Simulation summary

We ran r2SCAN on orthorhombic C4 Ti3 V1(201) (Cmmm, no. 65) (outermost layer C4 Ti3 V1, subsurface C4 Ti3 V1) and found that its surface relaxation Δz of the outer C atoms (relative to the slab center, outward positive) is 0.02 angstrom, its surface relaxation Δz of the outer Ti atoms (relative to the slab center, outward positive) is -0.08 angstrom and its surface relaxation Δz of the outer V atoms (relative to the slab center, outward positive) is -0.19 angstrom.
When the (001) surface of Ca4AuSn3 (P4/mmm) (ending in half a plane of Ca over Sn, Ca and Au) is calculated with r2SCAN, the work function is 2.42 eV.